a mean-field microkinetic model on r2SCAN+rVV10//rev-vdW-DF2 (worse than guessing on published processes) run on ruthenium thermal ALD on Ru(10-15), metal precursor dicarbonyl(cyclopentadienyl)(ethyl)ruthenium(II), co-reactant NH3, doses: 10 Pa for 2 s then 100 Pa for 10 s, with 5 s purges (remark: this model missed its lab check; every site acts as a step edge in the model; the precursor already loosens a ligand as it lands; the model has no sink for the precursor's carbon, so any that stays limits growth; no growth of Ru, with solid C favoured; that may be false, as this functional puts deposition too far uphill) finished: net GPC (Ru, 100 °C) = 0.00 atoms/nm², net GPC (Ru, 200 °C) = 0.00 atoms/nm², net GPC (Ru, 300 °C) = 0.00 atoms/nm², net GPC (Ru, 400 °C) = 0.00 atoms/nm²
ωB97M-V/SMD//B3LYP-D4 with no outer waters and a literature proton hydration energy run on dissociation equilibrium [Fe(C2H5NO2)(OH)(H2O)4]²⁺ ⇄ H⁺ + [Fe(C2H4NO2)(OH)(H2O)3]⁺ + H2O in aqueous medium, ligand, in any protonation state: glycinate (remark: this method missed its lab check; the method's mean absolute error on like measurements is 4.1 log units) finished: acid dissociation constant (pKa) at 25 °C = -1.8, standard Gibbs energy of reaction (ΔrG°) at 25 °C = -10.3 kJ mol⁻¹
DFT (r2SCAN) run on O vacancy near the Al2O3/Ga-terminated GaAs(001) interface, 0.1 Å into the amorphous Al2O3 from interface 1, the upper cation-terminated (001) face of GaAs against Al2O3, total charge 0, reaction: the O vacancy + H2 → 2 H on its cations (remark: one path at one site in one model; only H's modes are counted; not checked against measurements) finished: vibrational zero-point term in the forward activation barrier for ¹H = -0.026 eV, change in forward barrier height due to zero-point energy, deuterated = -0.018 eV, zero-point energy correction to the reverse barrier for hydrogen = -0.002 eV, ZPVE correction to the reverse reaction barrier with D = -0.001 eV, ΔE_ZPE (reaction, H) = -0.024 eV, zero-point energy contribution to ΔE of reaction, with deuterium = -0.017 eV
r2SCAN+rVV10 run on bare Pt(111) surface, reaction HfCl4 → HfCl3* + Cl* at a full inhibitor layer of butanethiol (bound by BuSH → C4H9S* + ½ H2; 5.4 per nm²), less one molecule per cell,, 1.67 nm² supercell (remark: not checked against measurements; the inhibitors move aside, over an unknown barrier; the top may be a constrained point on the way into the layer) finished: transition-state energy relative to the separated reactants = -0.51 eV, ΔE‡ shift of the TS level by the inhibitor (inhibited − uninhibited, best site on each) = 1.17 eV
PBEsol on rescaled r2SCAN geometries run on orthorhombic RhSi (Pnma, No. 62), free-standing [001] NW (diameter 0.47 nm), 8-atom Rh4Si4 repeat unit (remark: this method missed its lab check on elements' work functions; partly reconstructed from the ideal cut; counted from a Fermi level inside its gap) finished: work function = 4.32 eV
ωB97M-V/C-PCM//B3LYP-D4 run on the aqueous cleavage of the Si-O bond of Si(OH)F2-OSiH3 (a cluster model of SiO2) by F⁻ with NH4⁺, 3 further explicit waters, etchant at 1 mol/L, its parts already together, associative path (remark: this method missed its lab check) finished: relative Gibbs energy of intermediate 3 (adduct, 25 °C, separated reactants = 0) = 24.8 kJ mol⁻¹, relative free energy of the product complex (PC) at 25 °C, with the sum of the isolated reactants set to zero = -7.1 kJ mol⁻¹
DFT (r2SCAN) run on amorphous In-Ga-Zn oxide (In:Ga:Zn = 1:1:4), Ga atom (bonded to 4 O; 3.27 Å from the defect) at interstitial H (charge -1; as H on metal; nearest metals Zn at 1.7 Å, In at 2.0 Å, Zn at 2.4 Å, Zn at 3.1 Å and Ga at 3.3 Å) (remark: not checked against measurements; a learned potential made the glass; usually not the lowest form at this charge; without the cell's charged background, about 0.2 eV higher per unit of positive charge; with the core hole its sign may differ) finished: initial-state chemical shift of the Ga 1s binding energy from its mean in the defect-free film = 0.02 eV, ΔEB(Ga 1s, initial state) with respect to the same site in the defect-free cell = -0.11 eV
ωB97X-D3(BJ) run on ligand-exchange pathway from MoCl5 + Al(CH3)3 to Mo(CH3)Cl4 + Al(CH3)2Cl in the gas phase finished: reaction entropy ΔSr (298 K, 1 bar) = 8.5 J/(mol K), zero-point energy correction to the reaction enthalpy = 3.8 kJ mol⁻¹